Simulation summary

Q: What does r²SCAN give for Ta4Rh5As5 (space group I-4)?
A: The field gradient Vzz (Ta) is 3.06 ×10²¹ V/m², the field gradient's asymmetry (Ta) is 0.93, the quadrupole coupling size (Ta) is 234 MHz and the highest NQR line (Ta) is 45.5 MHz.

Q: What does r²SCAN give for triclinic TlPTeO₅ (space group P-1)?
A: The field gradient Vzz (Tl) is 10.5 ×10²¹ V/m², the field gradient's asymmetry (Tl) is 0.07, the field gradient Vzz (P) is -3.14 ×10²¹ V/m², the field gradient's asymmetry (P) is 0.39, the field gradient Vzz (Te) is -59.6 ×10²¹ V/m² and the field gradient's asymmetry (Te) is 0.25.